{"formula": "AlMo₂VN₄", "sg": "P3m1, #156", "xc": "r2SCAN", "ΔHf [eV/atom]": -0.78}
{"formula": "PdPtZr₂", "sg": "Cmmm, #65", "xc": "r2SCAN+rVV10", "mean atomic volume [Å³ per atom]": 18.3}
{"formula": "AgPdY₂", "sg": "Fm3̄m, #225", "xc": "HSEsol", "near-Fermi-level density of states (DOS, window half-width ≈ 0.2 eV) [states/eV per atom]": 0.578, "average electron speed at the Fermi level [10⁵ m/s]": 6.624}
{"formula": "KInTe2", "sg": "I-4m2", "xc": "PET-OMat-S+D3(BJ) (machine-learned potential)", "ΔHf [eV/atom]": -0.64}
{"formula": "Zn3AsBr2Cl", "sg": "Pm", "xc": "PBEsol", "directionally averaged hole effective mass (harmonic mean) [m_e]": 0.278, "modulus of rigidity (Hill average) [GPa]": 12.17, "Young's modulus (Voigt–Reuss–Hill average) [GPa]": 31.09, "maximum zone-centre vibrational frequency of the computational cell [cm⁻¹]": 297.1, "energy relative to the composition-weighted average of Zn₃AsCl₃ and Zn₃AsBr₃ in their Pm forms [meV per atom]": -4.645, "Poisson's ratio νH in the Hill approximation": 0.278}
{"formula": "ZrCuGa5", "sg": "P4/mmm", "xc": "mBEEF", "ΔHf [eV/atom]": -0.32}
{"formula": "RbSe", "sg": "Immm", "xc": "mBEEF", "remark": "doubtful: it includes the strain energy of another functional's geometry", "ΔHf [eV/atom]": -1.10}
{"formula": "ordered Si₀.₃Ge₀.₇", "sg": "R3m, #160", "case": "(0001) biaxial strain, ε = +1%", "xc": "GFN1-xTB (tight binding)", "mean atomic volume [Å³ per atom]": 23.9}
{"formula": "SnCdNa₂Se₄", "sg": "I4̄, #82", "case": "constrained to the Na₂CdSnS₄ lattice", "xc": "r2SCAN", "remark": "without LO-TO splitting", "highest phonon wavenumber at q = 0 (without LO–TO splitting) [cm⁻¹]": 271}
{"formula": "Al₂CuAgSe₄", "sg": "I4̄, #82", "xc": "PBEsol", "remark": "doubtful", "static k value": 10.0}
{"formula": "ordered Ga₀.₇₅Al₀.₂₅P₀.₅Sb₀.₅", "sg": "P3m1, #156", "case": "uniaxial strain ε = -1% along [112̄0]", "xc": "SCAN", "near-Fermi-level density of states (DOS, window half-width ≈ 0.2 eV) [states/eV per atom]": 0.029}
{"formula": "Ca2Sn3O8", "sg": "C2/m", "case": "+2% uniaxial strain along [010], other dimensions held", "xc": "HSE06", "theoretical minimum direct energy gap [eV]": 4.408}